[WC] Zr4PdAg (space group Cmmm): computed band gap = 0.00 eV
[GGA-PBEsol] F6HfMg (space group Fm-3m): CBM effective mass = 0.61 m₀
[DD-RSH-CAM] F3P (space group Ama2), external pressure of 2 GPa: computed band gap = 10.59 eV
[PET-OMat-S (machine-learned potential)] MgZrIrNi (space group F-43m): softest optical mode frequency at q = 0 (negative if unstable) = 127.1 1/cm
[GGA-PBEsol] Mo5Ru3 (space group P4/mmm), keeping the Ta5Ru3 lattice: density of electronic states g(E) within roughly 0.2 eV on either side of the Fermi level = 1.452 states/eV per atom
[GGA-PBEsol] Ba2AlIn3Se4Te4 (space group Pm): formation energy from the elements = -0.91 eV/atom
[r2SCAN meta-GGA] AlBN2 (space group P3m1), -0.5% biaxial strain in the (0001) plane: computed direct band gap = 5.750 eV
[GGA-PBEsol] SrSnSe2 (space group R-3m): harmonic average of the effective mass of holes over crystal directions = 0.300 m₀, isotropic shear modulus μ (Hill approximation) = 27.57 GPa, VRH-averaged elastic modulus E = 69.85 GPa, C11 = 82.56 GPa, C12 = 25.26 GPa